AgCo4Hf [F-43m], point defect Al_Co, 1/16 substitution by HISS → DOS within ~0.4 eV of EF 0.241 states/eV per atom, spin polarization near EF 32.80 %, total spin magnetic moment of the cell 25.62 Bohr magnetons, maximum local spin moment 2.052 Bohr magnetons
YPtCuGa2 [P4/nmm], Sc substituting for Y, 1 in 6 by DFT (PBEsol) (remark: doubtful: it relaxed to a cell whose proportions differ from the given one's by over 8%) → DOS within ~0.4 eV of EF 0.526 states/eV per atom
V2Hf3Se9Te [P3m1] by rVV10 → unit cell dimension a 3.708 Å, unit-cell edge length c 30.82 Å
Zr2SnSiTe2 [P-4m2], Hf substituting for Zr, 1 in 8 by HSE06 hybrid DFT → theoretical HOMO-LUMO energy gap ΔEHL 0.000 eV
NiPd3Ge4 [Pm], point defect V_Pd^0 (site 3 of 3), supercell of 32 atoms by r2SCAN meta-GGA → average outward relaxation of the first-neighbor shell around the defect -0.051 Å, maximum host-atom displacement 0.115 Å
L12 Ni3Si by r2SCAN meta-GGA → DOS within ~0.4 eV of EF 0.605 states/eV per atom
ZnFeO3 [R-3] by r2SCAN meta-GGA → unit cell dimension a 5.011 Å, unit-cell edge length c 13.71 Å
ZnYPS [R-3m] by HSE06+D3 → atomic volume 22 Å3/atom
α-TeVO4 by HSE06 hybrid DFT → maximum local spin moment 0.808 Bohr magnetons
CaSb2F12, neutral F vacancy (site 5 of 6) in a sheet, 30-atom cell by DFT (PBEsol) → z_max − z_min of the atomic positions 7.509 Å, average outward relaxation of the first-neighbor shell around the defect -0.097 Å, maximum host-atom displacement 0.181 Å
Zn2Pd3AgSi4 [C2] by PET-OMAD-S (machine-learned potential) → formation energy per atom -0.3 eV atom⁻¹
TaHf2S4Se2 [C2/m], two-dimensional structure, 2-layer slab by rVV10 → electron work function 5.3 eV
ordered W0.5Mo0.5S1.5Se0.5 [Pm] by r2SCAN+rVV10 (remark: doubtful) → CBM effective mass 0.61 m_e
Y3GeTe2 [C2/m], point defect Hf_Y (site 2 of 2), 1/18 substitution by r2SCAN meta-GGA → ΔE_sub 2.1 eV
ordered In0.8Ga0.2P [I-4], (100) facet, 18.3 Å thick by r2SCAN+D3(BJ)-ATM → valence band maximum below the vacuum level 4.8 eV
L21 AlPd2Sc, (110) facet, 6.7 Å thick by DFT (PBEsol) → surface energy 1.4 J/m^2
CuNi2Hf [I4/mmm], (100) facet, 5.6 Å thick by DFT (PBEsol) → surface energy 2.4 J/m^2
NiPt5Fe4 [P4/mmm], point defect Zn_Fe (site 2 of 2), dopant: Zn, 25% by r2SCAN meta-GGA → DOS within ~0.4 eV of EF 0.678 states/eV per atom, spin polarization near EF -57.49 %, total spin magnetic moment of the cell 12.07 Bohr magnetons, maximum local spin moment 3.285 Bohr magnetons
Sn4CoSc [Fmmm], point defect Sc_Sn^0 (site 2 of 2), supercell of 24 atoms by r2SCAN meta-GGA → average outward relaxation of the first-neighbor shell around the defect 0.116 Å, maximum host-atom displacement 0.400 Å
ordered ReSe0.5Te1.5 [P-1], point defect V_Se^0, supercell size: 36 atoms, reference: pure elements by PET-OMat-S (machine-learned potential) (remark: doubtful: it includes the strain energy of another functional's geometry) → defect formation energy 2.6 eV
Ge2SbTe3 [P21/m] by rVV10 → formation energy per atom 0.0 eV atom⁻¹
MgCd2STe2 [P3m1], V substituting for Cd (next to 3 S and 1 Te), 1 in 8 by DFT-LDA (remark: doubtful: the moment doesn't fit the electron count, so bands are partly filled on this k-mesh) → total spin magnetic moment of the cell 2.89 Bohr magnetons, maximum local spin moment 2.348 Bohr magnetons
MoTi5 [P-1], (001) facet, 6.6 Å thick by r2SCAN+SOC → DOS within ~0.2 eV of EF 1.800 states/eV per atom
ZnBeGe2As4 [I-4] by r2SCAN meta-GGA → hole effective mass (harmonic mean over directions) 0.164 m_e
VSiSb [P4/nmm] by MS0 → DOS within ~0.4 eV of EF 0.230 states/eV per atom
Sc4PSe2S [P2/m], point defect Cl_S, 1/4 substitution by optB88-vdW → DOS within ~0.4 eV of EF 0.499 states/eV per atom
Al3Ni2Ru3Ti2 [P4mm], (110) facet, 8.5 Å thick by HISS → theoretical band gap 0.0 eV
LaAgAl4Ge2 [R-3m] by rev-vdW-DF2 → DOS within ~0.4 eV of EF 0.260 states/eV per atom
ReMo3S6Te2 [Pmm2] by HSE06+D3(BJ) → formation energy per atom -0.8 eV atom⁻¹
Ga3Ag3Mg [R-3m] by PET-OMAD-S (machine-learned potential) → bulk modulus B 72 GPa
Al3BP3As [Pmm2] by r2SCAN meta-GGA → unit cell dimension a 3.709 Å, lattice parameter b 7.521 Å, unit-cell edge length c 5.343 Å
AgF2 [I4/mcm], (101) facet, 3.7 Å thick by r2SCAN meta-GGA → mean nearest-neighbour distance 2.041 Å, film thickness (nucleus to nucleus) 2.982 Å, shortest interatomic distance 2.023 Å